Calculated properties

interstitial H near the interface of amorphous Al2O3 on ZnO(11-20), in ZnO, 0.8 Å from interface 1, +1 charge state attached to 1 O, -1 charge state attached to 2 Zn
functional: TASK
remark: one site in one model; a metastable level in HSE06; the same calculation in HSE06 missed its lab check
ε(0/-1) − E<sub>VBM</sub>, ZnO: 0.23 eV